Formula; Symmetry; Case; Theory; Result
Cu2Si2Sr; I4/mmm, no. 139; -; PBEsol; "electronic density of states near the Fermi level (within about 0.2 eV) 0.320 states/eV per atom; ħω_p (directional average) 5.820 eV; Drude plasma frequency for light polarized in the basal plane 5.424 eV; c-axis Drude plasma frequency 6.541 eV; ⟨ρλ⟩ (orientational average) 12.16 10⁻¹⁶ Ω m²; (ρλ)_ab 13.64 10⁻¹⁶ Ω m²"
Al3Fe2Mn; P4/mmm, no. 123; -; r2SCAN+SOC; "electronic density of states near the Fermi level (within about 0.2 eV) 0.831 states/eV per atom; maximum local spin moment 2.632 μ_B; largest orbital moment magnitude on any atom 0.033 μ_B"
TiRu2RhAl2; Cmmm; -; TM; electronic density of states near the Fermi level (within about 0.2 eV) 0.392 states/eV per atom
Pt2Ta; Cmcm, no. 63; +0.75% uniaxial strain along [100]; optB88-vdW; "electronic density of states near the Fermi level (within about 0.2 eV) 0.419 states/eV per atom; E_strained − E_unstrained 0.844 meV per atom; applied uniaxial stress (σ > 0 for tension) 2.214 GPa"
RbK3N4F2; Cm; at 15 GPa; AM05; electronic density of states near the Fermi level (within about 0.2 eV) 0.332 states/eV per atom
Rh2PtIn; I4/mmm; -; SCAN; "electronic density of states near the Fermi level (within about 0.2 eV) 1.259 states/eV per atom; mean Fermi speed 2.212 10⁵ m/s"
Cu2PdSn2; P-6m2, no. 187; -; LDA; electronic density of states near the Fermi level (within about 0.2 eV) 0.298 states/eV per atom
AuC2SnW4; P-6m2, no. 187; -; HSE06; electronic density of states near the Fermi level (within about 0.2 eV) 0.579 states/eV per atom
Al2Zr; P6/mmm, no. 191; -4.5% uniaxial strain along [1-100], other dimensions held; WC; "electronic density of states near the Fermi level (within about 0.2 eV) 0.364 states/eV per atom; mean Fermi speed 6.538 10⁵ m/s"
D022 Ni3V; -; +0.8% uniaxial strain along [001]; LAK; "electronic density of states near the Fermi level (within about 0.2 eV) 0.604 states/eV per atom; mean Fermi speed 2.959 10⁵ m/s"
Ge4Si; I4/mmm, no. 139; -; SCAN+rVV10; electronic density of states near the Fermi level (within about 0.2 eV) 0.370 states/eV per atom
As2AuBa2Hg; P-6m2, no. 187; -; r2SCAN; electronic density of states near the Fermi level (within about 0.2 eV) 0.649 states/eV per atom